First-principles data

Formula	Symmetry	Case	Functional	Remark	Result
aqueous-phase Ge–F hydrolysis of Ge(OH)3-F by H2O	-	associative mechanism, in pure water, 3 extra water molecules treated explicitly	ωB97M-V/C-PCM//B3LYP-D4	this method missed its lab check	Gibbs energy of activation at 25 °C taken as the largest increase from the reactants or any preceding minimum 41.9 kJ mol⁻¹; base-10 logarithm of the per-bond Eyring rate (s⁻¹) in neat water at 25 °C 5.5
TiSi2	Fddd	C54 structure, axes b < a < c, in compression along [001], other stresses relaxed	r²SCAN	past the first instability in r2SCAN	strain energy at 16% compressive strain 625.6 meV atom⁻¹; strain energy at 16.6% compressive strain 676.2 meV atom⁻¹; strain energy at 18% compressive strain 796.8 meV atom⁻¹
monoclinic ZrO2(-111), hydroxylated (4.5 bridging OH per nm²)	-	bis(tert-butylimido)bis(dimethylamido)molybdenum adsorbed, lateral cell area: 1.33 nm²	r²SCAN+rVV10	not checked against measurements; includes a rearrangement of the surface	energy of molecular adsorption, with negative values meaning bound -2.23 eV
amorphous InGaZnO_x (In/Ga/Zn molar ratio 2/3/1)	-	24 In atoms, defect-free quenched configuration #1	r²SCAN	such values missed their lab check, which had only other elements; a learned potential made the glass	¹¹⁵In C_Q magnitude averaged over all sites 201 MHz; mean absolute ¹¹⁵In C_Q of the 11 InO5 sites 198 MHz; mean absolute ¹¹⁵In C_Q of the 12 InO6 sites 205 MHz
the reaction cyclo[CH(SiCl2)CHCHCHCH]* → cyclo[CH(SiCl)CHCHCHCH]* + Cl* on Si-terminated TiSi(210) (axes b < c < a)	-	-	harmonic transition-state theory on rev-vdW-DF2	this method missed its lab check on barriers	log10 kf(200 °C) in s⁻¹ 11.8; log10 kf(300 °C) in s⁻¹ 12.0; log10 kf(400 °C) in s⁻¹ 12.1; base-10 logarithm of the per-site reverse rate constant in s⁻¹ at 300 °C and unit coverages 11.1
α-cristobalite SiO2(101) surface with 4.9 single silanol groups per nm²	-	N atom (in C4H14N3Zr; bonded to 2 C and Zr; one of 2 alike) of the adsorbed product of the step O-Zr(NMe2)3* + NH3 → O-Zr(NH2)(NMe2)2* + HNMe2 (earlier: Zr(NMe2)4 binds at O-H and loses NMe2 as HNMe2), adsorbate coverage of 0.61 per nm²	r²SCAN ΔSCF on r²SCAN+rVV10 geometries	not checked against measurements; the product may have lower forms	core-level shift (CLS) of N 1s relative to N with 2 C and one Zr as bonded neighbours in the isolated Zr(NMe2)4 molecule 0.17 eV; initial-state effect on the N 1s XPS shift from N bound to 2 C and Zr in the free Zr(NMe2)4 molecule 0.65 eV; final-state (screening) part of the N 1s shift (relative to N bonded to 2 C and Zr in gaseous Zr(NMe2)4) -0.48 eV
N(CH3)2 overlayer on the Si-terminated (011) face of PtSi (b < a < c axis setting)	-	simulation cell of 1.58 nm² in the surface plane	rev-vdW-DF2	not checked against measurements; the surface itself rearranges	adlayer formation energy per adsorbate at 5.7 nm⁻², from CH4(g), NH3(g) and H2(g) 0.95 eV
zinc blende InAs	-	point defect H_i, defects of charge +1 at 1×10²⁰ cm⁻³, 300 K, single-mode relaxation time approximation, no scattering by free electrons or holes	r²SCAN + T-matrix and Boltzmann transport	this method missed its lab check on dopants that give free carriers; the defect's scattering is probably a little low; the host's gap nearly or wholly closes in this functional; rough, as an atom is too loosely held to be harmonic	phonon frequency at 50% cumulative lattice thermal conductivity 0.94 THz; phonon mean free path (MFP) at which cumulative κ reaches 50% of the total 160 nm
α-Al2O3	-	point defect Si_Al, net charge -1 e	HSE	-	d(Si–O) to the closest O atom 1.80 Å; Si–O stretching force constant for the nearest O atom 6.2 eV/Å²; separation of silicon from its 2nd nearest neighbouring oxygen atom 1.85 Å; bond-stretching force constant between silicon and its 2nd closest oxygen atom 3.7 eV/Å²; distance between Si and its 3rd closest O neighbor 2.00 Å; Si–O stretching force constant for the 3rd nearest O atom 0.2 eV/Å²
a-InGaZnO4 cooled at a rate of 3 × 10¹² K/s	-	Ga atom (bonded to 4 O; 2.89 Å from the defect) at an O vacancy holding one H (charge -1; as H on metal; the missing O was bonded to 3 In; nearest metals In at 1.6 Å, In at 2.1 Å, In at 2.2 Å, Ga at 2.9 Å and Ga at 3.5 Å)	LAK on r²SCAN geometries	such values missed their lab check; a learned potential made the glass; metals trap two of the electrons, and in HSE06 such forms are almost never as stable as charge +1	⁷¹Ga quadrupole coupling C_Q (eQV_zz/h) 10.0 MHz
O-vacancy defect near the Hf0.5Zr0.5O2(100) (orthorhombic)/SiO2 (amorphous) interface	-	layer: amorphous SiO2, distance from interface 1: 3.0 Å, bonded atoms: 2 Si	r²SCAN	one site in one model; the same calculation in HSE06 missed its lab check	trap level Et(+2/0) referenced to EV of orthorhombic Hf0.5Zr0.5O2 1.55 eV
the reaction Ru(C2H5)Cp(CO)2* + O* → Ru(C2H4)Cp(CO)2* + OH* on Ru(10-15)	-	-	RPBE//rev-vdW-DF2	this method puts whole depositions too far uphill	reaction energy with each species adsorbed separately -0.75 eV
C dangling bond (backed by three C, a C on a Si site of the top layer) with N in place of the C near the interface of SiO2 on the polar faces of 4H-SiC (model 4)	-	1.1 Å deep in 4H-SiC, interface 1, Si-face (0001) 4H-SiC/SiO2	HISS	one site in one model; shallow levels aren't counted	equilibrium charge state for EF = E_VBM of 4H-SiC 1 e; thermodynamically stable charge state with the Fermi level at the 4H-SiC CBM 0.00 e
the gas-phase reaction InMe2(CH2tBu) → InMe2 + CH2tBu	-	-	a collision-limit estimate on ωB97M-V//PBE0-D3(BJ)	not checked against measurements	log10 of the upper-bound first-order rate constant (s⁻¹) in the high-pressure limit at 200 °C -8.7; log10 of the upper-bound first-order rate constant (s⁻¹) in the high-pressure limit at 300 °C -3.7; log10 of the upper-bound first-order rate constant (s⁻¹) in the high-pressure limit at 400 °C -0.2
gas-phase dissociative ionization e⁻ + SiHMe(OEt) → SiH(OEt) + CH3⁺ + 2 e⁻	-	-	r²SCAN-D4//ωB97X-D3(BJ)	not checked against measurements	0 K thermochemical threshold energy 12.52 eV
insertion channel of the gas-phase SiH2 + TiF4 reaction leading to Ti(SiH2F)F3	-	-	CCSD(T)//ωB97X-D3(BJ)	the same calculation in ωB97M-V missed its lab check on transition metals' reaction enthalpies	H(products) − H(reactants) at 298 K -148.4 kJ mol⁻¹